Calculated properties

According to r2SCAN+rVV10, MnInGaS₄ (R3m) (evaluated at temperature T = 300 K) has a third- to second-order force ratio F3/F2 in percent at classical thermal displacements of 21, a % of heat-carrying phonon scattering from 4ph processes of 12 and a Wigner coherence term as a percentage of total κL of 2.
At the DFT-r2SCAN level, CuIn₃P₂S₂ (P-4m2) (evaluated at temperature T = 300 K) shows a κ_lat of 8.0 W/(m K), an isotopically pure lattice thermal conductivity of 8.0 W/(m K), a lattice thermal conductivity at a grain size of 100 nm of 3.7 W/(m K), a thermal diffusivity due to phonons of 5.0 mm²/s, an isochoric heat capacity per unit volume of 1.61 MJ/(m³ K) and a heat-capacity-weighted relative anharmonic linewidth (% of phonon frequency) of 1.7.
At the DFT-r2SCAN level, ZnMoTeO₆ (P2₁2₁2) shows a temperature coefficient of the valence band edge at 300 K (fixed lattice) of 0.56 meV/K, a zero-point renormalization of the valence band maximum at fixed lattice parameters of 299 meV and a fixed-lattice ΔE_VBM(300 K) of 406 meV.
At the DFT-r2SCAN level, DyOsB₂ (Pnma) shows an electrical resistivity along the a axis at 300 K of 130 uOhm cm, a b-axis resistivity at 300 K of 170 uOhm cm and a ρ (I ∥ c) at 300 K of 220 uOhm cm.
According to HSE06 + SOC, hole carriers in beta-hafnium nitride iodide has an absolute Seebeck coefficient S(T = 600 K) at doping level N = 1e+18 cm⁻³ of 527 μV K⁻¹, an absolute Seebeck coefficient S(T = 600 K) at doping level N = 1e+19 cm⁻³ of 331 μV K⁻¹, an absolute Seebeck coefficient S(T = 600 K) at doping level N = 1e+20 cm⁻³ of 153 μV K⁻¹ and an absolute Seebeck coefficient S(T = 600 K) at doping level N = 1e+21 cm⁻³ of 39 μV K⁻¹.
At the DFT-r2SCAN level, ZrS₃ (zirconium trisulphide) (P2₁/m) shows a temperature coefficient of the valence band edge at 300 K (fixed lattice) of 0.27 meV/K, a zero-point renormalization of the valence band maximum at fixed lattice parameters of 62 meV and a fixed-lattice ΔE_VBM(300 K) of 110 meV.
At the DFT-r2SCAN level, BaSn₂F₆ (C2/c) shows a computed Eg (direct) of 4.39 eV and a bandgap calculated with spin–orbit coupling (SOC) of 4.24 eV.
According to DFT-r2SCAN, Sr₂RhRuO₆ (R-3) has a Sr RMS displacement per axis at 0 K of 0.040 angstrom, a Rh RMS displacement per axis at 0 K of 0.029 angstrom, a Ru RMS displacement per axis at 0 K of 0.029 angstrom and an O RMS displacement per axis at 0 K of 0.060 angstrom.
At the DFT-r2SCAN level, MoO₃ (molybdic oxide) (R3c) (evaluated at temperature T = 600 K) shows a median MFP of heat-carrying phonons of 3.8 nm, a median vg (heat carriers) of 3.0 km s⁻¹ and a thermal-conductivity-weighted median phonon lifetime of 1.2 ps.
According to r2SCAN+U and HSE06, FeW₃(PO₄)₆ (P1) has an optical dielectric constant of 3.40, a lattice contribution to the static dielectric constant of 6.25, a refraction index of 1.84, a birefringence Δn of 0.031, a below-bandgap Fresnel reflectance of 0.088 and an electronic contribution to the polarizability of 49.5 Å³ per formula unit.
According to DFT-r2SCAN, Y₃GeO₇ (C222₁) (remark: has imaginary modes; may be too low, without LO-TO splitting) has a phonon cutoff frequency of 720 1/cm.
At the r2SCAN+rVV10 and r2SCAN level, TlDySe₂ (R-3m) shows a position of the strongest infrared absorption band of 126 1/cm, a band strength A of the most intense IR absorption of 655 km/mol, a sum of IR intensities of 994 km/mol and a wavenumber of the highest-lying longitudinal polar phonon of 200 1/cm.